We ran HSE on P on Si's site near the interface of nitrided SiO2 on the polar faces of 4H-SiC (3.3 Å into the 4H-SiC from interface 1, the Si face, (0001), of 4H-SiC against nitrided SiO2) (remark: one site in one model; this method missed its lab check) and found that its +1/-1 CTL referenced to the 4H-SiC VBM is 3.06 eV.
We ran HSE on a Si vacancy near the Al2O3/4H-SiC(0001) interface (3.3 Å into the 4H-SiC from interface 1, the Si face, (0001), of 4H-SiC against Al2O3, at a site bonded to 4 C) (remark: one site in one model; this method missed its lab check) and found that its -1/-2 CTL referenced to the 4H-SiC VBM is 2.23 eV, its -1/-2 transition level below the CBM of 4H-SiC is 0.90 eV, its (-1/-2) charge transition level above the a-Al2O3 VBM is 3.78 eV, its depth of the (-1/-2) defect level below the conduction band edge of amorphous Al2O3 is 1.66 eV, its -2/-3 CTL referenced to the 4H-SiC VBM is 2.74 eV and its -2/-3 transition level below the CBM of 4H-SiC is 0.40 eV.